HSE run on Mg4In4Sn [I4/mmm], (001) surface, 4.4 Å film finished: density of states within about 0.2 eV of the Fermi level = 0.444 states/eV per atom
r²SCAN run on NiAl2O4 [#141], carbon incorporated on the nickel sublattice, sublattice concentration 1/4 (remark: doubtful: the cells may be in different spin or electronic states, so their differences needn't come from the stated change) finished: density of states within about 0.4 eV of the Fermi level = 0.108 states/eV per atom
rev-vdW-DF2 run on Ta4MoS3Se7 [R3m], neutral Se vacancy (site 6 of 7), 45-atom cell finished: density of states within about 0.4 eV of the Fermi level = 0.516 states/eV per atom
r²SCAN run on ReTe2, neutral tellurium vacancy (site 2 of 4) in a sheet, 36-site supercell, μ_Te at the Te-rich limit finished: formation energy = 3.17 eV
r²SCAN run on K2NaNbSe4(1 0 0) [#121], 12.0 Å thick layer finished: surface energy = 0.21 J/m2
MACE-MPA-0 (machine-learned potential) run on Ba3Rh2BiO9 [P-3m1], neutral Rh vacancy, 30-atom cell, from the pure elements finished: formation energy = 2.71 eV
GGA-PBEsol run on Ta3Si [I-4] finished: volume = 16.6 Å³/atom
r2SCAN+rVV10 run on Tl2HfSe3 [#11], two-dimensional (2D) nanosheet, 1 layer thick finished: calculated band gap = 1.08 eV
r²SCAN run on RuCo2Al, slab cut parallel to the (110) plane, slab thickness of about 8 Å finished: work function = 4.90 eV
r²SCAN run on Pd10Pb2BiSb [#139] finished: density = 11.77 g/cm³, mean distance to the nearest neighbour = 2.746 Å, lattice constant a = 5.758 Å, lattice constant c = 15.40 Å, mean distance from Sb to its 8 nearest neighbours = 2.688 Å, mean distance from Bi to its 8 nearest neighbours = 2.734 Å
r2SCAN+SOC run on WPtAu(1 0 0) [#129], 4.2 Å thick layer (remark: doubtful) finished: density of states within about 0.2 eV of the Fermi level = 0.721 states/eV per atom
AM05 run on Sr2CaZn3Sn4 [#115], neutral strontium vacancy, pure-element reservoirs, 30-atom supercell (remark: doubtful: it includes the strain energy of another functional's geometry) finished: formation energy = 3.34 eV
r2SCAN+D3(BJ) run on Ta2WVS8 [P-6m2], Nb substituting for Ta, 1 in 6 finished: lattice constant a = 3.251 Å, lattice constant c = 24.45 Å, mean distance from the doped site to its 6 nearest neighbours = 2.461 Å, change in volume per atom = 0.032 %
r²SCAN run on Ni3Sn [I4/mmm], (100) surface, 7.5 Å film finished: mean distance to the nearest neighbour = 2.491 Å, distance between the film's outermost nuclei = 6.022 Å, shortest distance between two atoms = 2.453 Å
DFT-LDA run on RbLiSe(1 0 0) [#129], 11.4 Å thick layer finished: ionization energy = 4.21 eV
GGA-PBEsol run on AgMnSe2 [P-3m1], (11-20) surface, 7.5 Å film finished: net magnetic moment = 1.00 μB/atom
r²SCAN run on Hf2Au3 [#139] finished: lattice constant a = 3.494 Å, lattice constant c = 15.41 Å, density = 16.73 g/cm³, mean distance to the nearest neighbour = 2.876 Å, shortest distance between two atoms = 2.852 Å
GGA-PBEsol run on Ti3Ir2CoIn2Al [#38] finished: density of states within about 0.4 eV of the Fermi level = 0.631 states/eV per atom, spin polarisation near the Fermi level = 2.60 %, largest spin moment on one atom = 0.342 μB
r2SCAN+SOC run on CsCl-type RuSi [#221], lead incorporated on the silicon sublattice, sublattice concentration 1/16 finished: density of states within about 0.4 eV of the Fermi level = 0.175 states/eV per atom
HSE run on CuAl2O4 spinel, bismuth incorporated on the copper sublattice, sublattice concentration 1/4 finished: net spin moment of the cell = 2 μB, largest spin moment on one atom = 0.791 μB
HSE run on CaLaAgTe3(0 1 0) [#11], 6.5 Å thick layer finished: electron affinity = 3.61 eV
GGA-PBEsol run on IrPt2Zn [Cmmm], neutral Zn-on-Pt antisite, 32-atom cell, from the pure elements finished: formation energy = 0.07 eV
HSE run on Ba3Zn2Sn2 [#12], strontium incorporated on the barium sublattice (8-fold site), sublattice concentration 1/12 (remark: doubtful: it includes the strain energy of another functional's geometry) finished: substitution energy = 0.07 eV
mBEEF run on NbVP8 [#5] finished: density of states within about 0.4 eV of the Fermi level = 0.436 states/eV per atom